DFT results

| Crystal | System | Theory | Remark | Result |
|---|---|---|---|---|
| one Pb atom on a free-standing pristine HfSe$_2$ monolayer with the octahedral 1T structure | at the relaxed adatom position | r2SCAN+rVV10 | this method missed its lab check | out-of-plane distance from the centre plane of the sheet 3.37 Å |
| α-cristobalite SiO$_2$(101) with single silanols (one OH per surface Si) at 4.9 per nm² | reaction O-SiH2(NEt2)* + NH3 → O-SiH2(NH2)* + HNEt2 (co-reactant's ligand exchange; following O-H* + SiH2(NEt2)2 → O-SiH2(NEt2)* + HNEt2; the grafted Si is bonded to one O of the surface), surface supercell of 1.63 nm² | ωB97M-V//r2SCAN+rVV10 | not checked against measurements | adsorption energy before reaction, E(adsorbed) − E(separated) -0.49 eV; reaction energy from separated reactants to separated products 0.11 eV; E(separated products, best site found) − E(separated reactants) 0.01 eV; reaction energy from separated reactants to adsorbed products, before desorption -0.38 eV; energy needed to release the adsorbed product into the gas phase 0.49 eV |
| perovskite polymorph of CaTiO$_3$ | (001) epilayer with +1% biaxial strain, sp. gr. P1, pseudocubic a ≤ b | r2SCAN+rVV10 | not checked against measurements | unit-cell edge length a 3.847 Å; lattice parameter b 3.847 Å; cell length c 3.787 Å; formula unit volume V$_{fu}$ 56.04 Å³; average cation–anion–cation bond angle between linked octahedra 154.4 degrees; maximum lattice angle deviation from 90° 1.0 degrees |
| the C54 TiSi2(001) / 7.7 Cl atoms per nm² / bcc Mo(110) junction | listed from the bottom up, matched at 4:11 surface cells, strained by up to 2%, each crystal's close-packed rows turned from the last one's by 13°, with a the shortest axis and c the longest | r2SCAN | this method missed its lab check; an idealized interface; the parted faces rebuild; a lower structure may exist | minimum work of separation 0.86 J/m2 |